First-principles data

r2SCAN-L predicts that Hf3Zr2CN4 (I4/mmm) has a calculated band gap of 0.0 eV. r2SCAN+D3(BJ) gives TaAsO₅ (P4/n, #85) an average electron effective mass of 0.67 m0. DFT (r2SCAN) predicts that Ni replacing Si (Ni_Si) in CaRhSi (P4/nmm, #129) (1 in 8) has a DOS within ~0.4 eV of E_F of 0.448 states/eV per atom. optB88-vdW predicts that Al replacing Si (Al_Si) in La₂RhSi₃ (P6/mmm, #191) (1 in 12) has a DOS within ~0.4 eV of E_F of 0.499 states/eV per atom. TM gives the (11-20) surface of MoCoNi (P3m1, #156) (6.5 Å film) a DOS within ~0.2 eV of E_F of 1.233 states/eV per atom, a spin polarization near E_F of -24.37 % and a maximum local spin moment of 1.484 μ_B. DFT (PBEsol) gives HfMoN (P4/nmm, #129) a volume per atom of 13 Å3/atom. DFT (PBEsol) gives the neutral O vacancy (V_O) (next to 5 Ba and 1 La) in Ba₃LaO₄ (C2/m, #12) (32-atom cell, from the pure elements) a formation enthalpy of 6.3 eV. hybrid DFT (HSE06) gives Y replacing Sn (Y_Sn) in δ-AuSn (P6₃/mmc, #194) (25% Y) a DOS within ~0.4 eV of E_F of 0.357 states/eV per atom. PET-OMat-S (machine-learned potential) gives the (100) surface of Mg₄LaIr₂ (P4₂/mnm, #136) (8.4 Å film) a γ_surf of 1.2 J/m2. SCAN+rVV10 predicts that the neutral Sb vacancy (V_Sb) in AuNiSb (F-43m, #216) (24-atom cell) has a DOS within ~0.4 eV of E_F of 0.611 states/eV per atom. r2SCAN+D3(BJ) gives the neutral Sb self-interstitial (Sbᵢ) in ordered GaAs₀.₂₅Sb₀.₇₅ (Cm, #8) (32-atom cell) a calculated HOMO-LUMO energy gap ΔE_HL of 0.000 eV. r2SCAN+SOC predicts that the neutral Zn vacancy (V_Zn) in HfZrMoZn (P4mm, #99) (32-atom cell, from the pure elements) (remark: doubtful: it includes the strain energy of another functional's geometry) has a formation enthalpy of 1.9 eV.